Calculated properties

Formula	Space group	Method	Remark	Density of states within about 0.2 eV of the Fermi level [states/eV per atom]
MoRu8	I4/mmm	LAK	-	1.052
orthorhombic Pb2AuPt	Pmma, no. 51	WC	-	0.455
Cu8Ga	I4/mmm	HISS	-	0.222
tetragonal Ga4ZnCd3Sr2	P-4m2, no. 115	DFT (r2SCAN)	doubtful	0.330